{"compound": "AcCsTeSe", "space_group": "R3m", "method": "DFT (r2SCAN)", "formation enthalpy [eV per atom]": -1.9}
{"compound": "Ga4AlP4As", "space_group": "I-4m2", "method": "AM05", "formation enthalpy [eV per atom]": -0.4}
{"compound": "trigonal potassium hexahydridosilicate", "method": "DFT-LDA", "formation enthalpy [eV per atom]": -0.3}
{"compound": "Hf2Au3Zn", "space_group": "P4mm", "method": "DFT-LDA", "formation enthalpy [eV per atom]": -0.4}
{"compound": "Y3Ag4InTe8", "space_group": "C2/m", "method": "DFT (PBEsol)", "formation enthalpy [eV per atom]": -0.5}
{"compound": "MgTi₄C₂P", "space_group": "P6̄m2", "method": "DFT (r2SCAN)", "formation enthalpy [eV per atom]": -0.9}
{"compound": "AgMo₇", "space_group": "P4/mmm", "method": "mBEEF", "remark": "doubtful: it includes the strain energy of another functional's geometry", "formation enthalpy [eV per atom]": 0.3}
{"compound": "AlGa₅As₄Sb₂", "space_group": "Pmm2", "method": "hybrid DFT (HSE06)", "formation enthalpy [eV per atom]": -0.4}
{"compound": "La3Tl3S3TeSe2", "space_group": "Cm", "method": "hybrid DFT (HSE06)", "formation enthalpy [eV per atom]": -1.6}
{"compound": "Sn₃Cd₃Se₅Te", "space_group": "P3m1", "method": "r²SCAN+SOC", "remark": "doubtful: it includes the strain energy of another functional's geometry", "formation enthalpy [eV per atom]": -0.4}
{"compound": "AlInMgTe₄", "space_group": "I4̄", "method": "DFT (r2SCAN)", "formation enthalpy [eV per atom]": -0.7}
{"compound": "SnTi₃", "space_group": "Cmcm", "method": "r²SCAN+SOC", "formation enthalpy [eV per atom]": -0.3}